First-principles data

rhombohedral Al2S3 (dialuminum trisulfide) (R-3) by PET-MAD-S 1.6+D3(BJ) (machine-learned potential) -> energy relative to the I41md structure -28.05 meV/atom